compound; system; theory; remark; standard reduction potential vs SHE [V]
[TiOF(OH)3]²⁻(aq) + H⁺(aq) + e⁻ ⇌ [TiF(OH)4]²⁻(aq); -; ωB97M-V/SMD//B3LYP-D4 with 12 explicit outer waters; the method's mean absolute error on like measurements is 0.19 V; -0.50
cathodic half-reaction [MoOF(OH)3(H2O)]⁻ + H⁺ + e⁻ → [MoF(OH)4(H2O)]⁻ in aqueous medium; -; r2SCAN-D4/SMD//B3LYP-D4 with 12 explicit outer waters; the method's mean absolute error on like measurements is 0.30 V; -0.64
the aqueous half-reaction [GeF2(OH)3]⁻ + 2 H⁺ + 2 e⁻ ⇌ [GeF2(OH)]⁻ + 2 H2O; -; r2SCAN-D4/SMD//B3LYP-D4 with 12 explicit outer waters; the method's mean absolute error on like measurements is 0.30 V; -0.26
the aqueous half-reaction [TiOCl3(OH)]²⁻ + H2O + H⁺ + e⁻ ⇌ [TiCl3(OH)2(H2O)]²⁻; -; ωB97M-V/SMD//B3LYP-D4 with 12 explicit outer waters; the method's mean absolute error on like measurements is 0.19 V; 0.26
[TiOCl2(H2O)3](aq) + e⁻ ⇌ [TiCl2(OH)2(H2O)2]⁻(aq); -; LC-ωPBE-D3(BJ)/SMD//B3LYP-D4 with no outer waters and a literature proton hydration energy; "the same calculation in ωB97M-V/SMD missed its lab check; the method's mean absolute error on like measurements is 0.44 V; a structure keeps a stray imaginary mode"; -0.27
one-electron reduction of aqueous [Cu(C6H5O3)(H2O)4]⁺ to neutral [Cu(C6H5O3)(H2O)2] with release of 2 H2O; ligand, in any protonation state: maltolate; r2SCAN-D4/SMD//B3LYP-D4 with 12 explicit outer waters; the method's mean absolute error on like measurements is 0.30 V; -0.15
[WOCl2(OH)(H2O)2](aq) + e⁻ ⇌ [WCl2(OH)3(H2O)]⁻(aq); -; r2SCAN-D4/SMD//B3LYP-D4 with no outer waters and a literature proton hydration energy; "the same calculation in ωB97M-V/SMD missed its lab check; the method's mean absolute error on like measurements is 0.26 V"; -0.85
aqueous redox pair [Cu(C3H4N2)3(H2O)2]²⁺ / [Cu(C3H4N2)3]⁺ + 2 H2O; ligand, in any protonation state: imidazole; LC-ωPBE-D3(BJ)/SMD//B3LYP-D4 with no outer waters and a literature proton hydration energy; "the same calculation in ωB97M-V/SMD missed its lab check; the method's mean absolute error on like measurements is 0.44 V"; 0.50
aqueous [Sn(C6H4O2)(OH)3(H2O)]⁻/[Sn(C6H4O2)(OH)]⁻ redox couple (reduction consumes 2 H⁺ and 2 e⁻ and releases 3 H2O); ligand, in any protonation state: catecholate; PBE0-D3(BJ)/SMD//B3LYP-D4 with no outer waters; "the same calculation in ωB97M-V/SMD missed its lab check; the method's mean absolute error on like measurements is 0.38 V"; 0.30
aqueous half-reaction [TeOF3(OH)2]⁻ + 2 H⁺ + 2 e⁻ ⇌ [TeF3(OH)2]⁻ + H2O; -; PBE0-D3(BJ)/SMD//B3LYP-D4 with 12 explicit outer waters; the method's mean absolute error on like measurements is 0.19 V; 1.16
monoanion/dianion couple of [TiF(OH)4] in water; -; LC-ωPBE-D3(BJ)/SMD//B3LYP-D4 with no outer waters and a literature proton hydration energy; "the same calculation in ωB97M-V/SMD missed its lab check; the method's mean absolute error on like measurements is 0.44 V"; -1.47
the aqueous half-reaction [Ce(C5H7O2)(H2O)6]³⁺ + H2O + e⁻ ⇌ [Ce(C5H7O2)(H2O)7]²⁺; ligand, in any protonation state: acetylacetonate; ωB97M-V/SMD//B3LYP-D4 with no outer waters and a literature proton hydration energy; "this method missed its lab check; the method's mean absolute error on like measurements is 0.49 V"; 2.16
aqueous half-reaction [WO2F2(OH)(H2O)]⁻ + H⁺ + e⁻ ⇌ [WOF2(OH)2]⁻ + H2O; -; PBE0-D3(BJ)/SMD//B3LYP-D4 with 12 explicit outer waters; the method's mean absolute error on like measurements is 0.19 V; -0.55
the aqueous half-reaction [VOCl2(H2O)3] + e⁻ ⇌ [VCl2(OH)2(H2O)2]⁻; -; PBE0-D3(BJ)/SMD//B3LYP-D4 with 12 explicit outer waters; the method's mean absolute error on like measurements is 0.19 V; 0.29
aqueous redox pair [Cu(C10H8N2)(H2O)4]²⁺ / [Cu(C10H8N2)(H2O)2]⁺ + 2 H2O; ligand, in any protonation state: 2,2′-bipyridine; ωB97M-V/C-PCM//B3LYP-D4 with no outer waters and a literature proton hydration energy; the same calculation in ωB97M-V/SMD missed its lab check; 0.53
the aqueous half-reaction [TiO2Cl(OH)]²⁻ + H2O + H⁺ + e⁻ ⇌ [TiCl(OH)4]²⁻; -; LC-ωPBE-D3(BJ)/SMD//B3LYP-D4 with no outer waters; "the same calculation in ωB97M-V/SMD missed its lab check; the method's mean absolute error on like measurements is 0.44 V"; -0.05
the aqueous half-reaction [WOF5]⁻ + e⁻ ⇌ [WOF5]²⁻; -; r2SCAN-D4/SMD//B3LYP-D4 with 12 explicit outer waters; the method's mean absolute error on like measurements is 0.30 V; -0.45
cathodic half-reaction [WOCl(OH)3(H2O)]⁻ + H⁺ + e⁻ → [WCl(OH)4(H2O)]⁻ in aqueous medium; -; ωB97M-V/SMD//B3LYP-D4 with no outer waters; "this method missed its lab check; the method's mean absolute error on like measurements is 0.49 V"; -0.84
aqueous [Co(C5H7O2)(H2O)4]²⁺ + e⁻ = [Co(C5H7O2)(H2O)4]⁺; ligand, in any protonation state: acetylacetonate; PBE0-D3(BJ)/SMD//B3LYP-D4 with no outer waters and a literature proton hydration energy; "the same calculation in ωB97M-V/SMD missed its lab check; the method's mean absolute error on like measurements is 0.38 V"; 1.88
aqueous redox pair [CrF3(H2O)3] / [CrF3(H2O)2]⁻ + H2O; -; ωB97M-V/C-PCM//B3LYP-D4 with no outer waters and a literature proton hydration energy; "the same calculation in ωB97M-V/SMD missed its lab check; a structure keeps a stray imaginary mode"; -0.65
aqueous half-reaction [TeOF2(OH)3]⁻ + 2 H⁺ + 2 e⁻ ⇌ [TeF2(OH)3]⁻ + H2O; -; r2SCAN-D4/SMD//B3LYP-D4 with no outer waters; "the same calculation in ωB97M-V/SMD missed its lab check; the method's mean absolute error on like measurements is 0.26 V"; 0.93